{"formula": "InGaZnO4 in a low-density amorphous state at 5.53 g/cm³", "case": "In atom (neighbours O at 2.11, 2.17, 2.18 and 2.27 Å; H at 1.81 Å; nearest metal Zn at 3.00 Å; 1.81 Å from the defect) at an O vacancy holding two H (charge 0; as two H on metals; the missing O was bonded to 4 In; nearest metals In at 2.1 Å, In at 2.3 Å, In at 2.3 Å, In at 2.5 Å and Zn at 3.5 Å)", "xc": "LAK on r²SCAN geometries", "remark": "such values missed their lab check, which had only other elements; a learned potential made the glass; the structure isn't a minimum in HSE06", "indium-115 quadrupolar coupling C_Q [MHz]": 107, "η_Q": 0.81}
{"formula": "rearranged F-bearing amorphous SiO2 surface at an adsorbed HF coverage of 1.4 nm⁻²", "case": "A = 1.45 nm² per surface cell", "xc": "r²SCAN+rVV10", "remark": "a rebuilt layer, which a real surface needn't reach; one patch of a glass that a learned potential made", "⟨q_Bader⟩ before modification, surface Si sites taking up 1 added F [e]": 3.37, "mean Bader charge of surface Si bonded to 1 added F, after modification [e]": 3.38, "pre-modification average Si–O back-bond distance (bonds that remain unbroken) at surface Si sites that bind 1 added F [Å]": 1.616, "mean Si–O back-bond length after modification, intact back bonds of surface Si bonded to 1 added F [Å]": 1.603}